Computed values

- IrO2 (P42/mnm), interstitial Cl, most stable site, Cl takes a site of O and pushes that atom out, Cl next to 3 Ir and 2 O, host O displaced off the lattice sites: r2SCAN smallest ħω of the three localized Cl modes in a rigid host lattice 10 meV, intermediate ħω of the three localized Cl modes in a rigid host lattice 56 meV, highest vibrational mode energy ħω of Cl (host atoms fixed) 69 meV
- titanium diboride (#191), point defect Cl_i, most favorable position, Cl surrounded by 1 B and 3 Ti atoms: r2SCAN smallest ħω of the three localized Cl modes in a rigid host lattice 62 meV, intermediate ħω of the three localized Cl modes in a rigid host lattice 66 meV, highest vibrational mode energy ħω of Cl (host atoms fixed) 66 meV
- dititanium nitride (#136), Cl bound to the N vacancy, Cl adjacent to 6 Ti: r2SCAN smallest ħω of the three localized Cl modes in a rigid host lattice 45 meV, intermediate ħω of the three localized Cl modes in a rigid host lattice 50 meV, highest vibrational mode energy ħω of Cl (host atoms fixed) 52 meV
- AlTiN2 (#141), Cl bound to the Ti vacancy, nearest neighbours of Cl: 6 N, 3 Ti, 1 Al, one Al displaced from its lattice site to an Ti site: r2SCAN smallest ħω of the three localized Cl modes in a rigid host lattice 40 meV, intermediate ħω of the three localized Cl modes in a rigid host lattice 46 meV, highest vibrational mode energy ħω of Cl (host atoms fixed) 53 meV